Simulation summary

[r2SCAN] tetragonal Sr2MgRh4As3 (space group P-4m2): EFG tensor eigenvalue V_zz for Sr = 2.33 ×10²¹ V/m², Sr-site field-gradient asymmetry parameter = 0.21, Sr quadrupolar coupling constant C_Q (absolute value) = 17.2 MHz, max. NQR freq. (Sr) = 2.86 MHz, EFG tensor eigenvalue V_zz for Mg = 0.14 ×10²¹ V/m², Mg-site field-gradient asymmetry parameter = 0.00
[r²SCAN+rVV10] orthorhombic Ra2HgSb2 (space group Ibam): mean Bader basin volume V_Bader of Ra = 35.9 Å3, mean Bader basin volume V_Bader of Hg = 26.2 Å3, mean Bader basin volume V_Bader of Sb = 51.6 Å3